Computed values

crystal; symmetry; system; method; result
LaZn2Si2; P4/mmm; on the lattice of Mg2LaSi2; DFT-r2SCAN; DOS within ~0.2 eV of E_F 0.298 states/eV per atom
HfTi7N8O4; Imm2; -; MACE-MPA-0 (machine-learned potential); ΔH_f -2.09 eV atom⁻¹